{"formula": "CuLi2SbS4", "sg": "Pc, monoclinic", "case": "-1% biaxial strain parallel to (001)", "xc": "DFT (r2SCAN)", "longest S bond length in the first coordination shell [Å]": 2.473, "εzz (z normal to the (001) plane) [%]": 1.007}
{"formula": "Sc5SeS4", "sg": "Immm", "xc": "DFT (r2SCAN)", "longest S bond length in the first coordination shell [Å]": 2.636}